Simulation summary

Q: What does r2SCAN+rVV10 give for ordered Mg0.5Cd0.5S (Pmc21)?
A: The formation energy from the elements is -1.22 eV/atom.

Task: estimate the r2SCAN+rVV10 result for SrPdF5 (C2/c).
Answer: net magnetization 0.00 μ_B/atom

Task: estimate the HSE06 result for Cd3Se2S (Cc).
Answer: volume 27.8 Å3/atom

Q: What does r2SCAN give for Lu2MoO6 (C2/c)?
A: The crystal elongation from the Wulff construction is 1.23, the degree of flatness of the equilibrium particle shape is 1.1, the dominant facet family's share of the equilibrium crystal shape (ECS) area is 35 %, the weighted surface energy of the Wulff shape is 0.96 J/m², the E_f of a 5 nm nanoparticle is -3.067 eV/atom and the Wulff crystal sphericity is 0.913.